Compound, Space group, Case, Method, Remark, Result
trigonal N2RuTa, P-3m1, -, DFT (LDA), -, electronic density of states near the Fermi level (within about 0.4 eV) 0.597 states/eV per atom
ZrMo2O8, C2/c, -3% biaxial strain in the (010) plane, DFT-PBE, -, maximum first-shell O–neighbour separation r_max 2.390 Å; strain perpendicular to the (010) plane 5.285 %
monoclinic CrKO3Rb2, P21/c, -, PBE+U, -, largest single-site spin moment (m_max) 2.840 Bohr magnetons
BaSrAu10, P6/mmm, +0.8% uniaxial strain along [0001], DFT-PBEsol, "doubtful: the k-mesh, or the interpolation on it, may be too coarse", E_strained − E_unstrained 0.443 meV per atom; tension-positive uniaxial stress 1.099 GPa